Calculated properties

PBEsol predicts that WP (P63/mmc) (at 2.5 GPa, started as wurtzite) has a density of states within about 0.2 eV of the Fermi level of 0.923 states/eV per atom, a mean Fermi velocity of 4.219 10⁵ m/s and an enthalpy relative to the WC type structure of 812.4 meV/atom.

PBE gives orthorhombic TlIn3SbBi3 (Amm2) ((001) biaxial strain, ε = +1.5%) (remark: doubtful) a density of states within about 0.2 eV of the Fermi level of 0.372 states/eV per atom.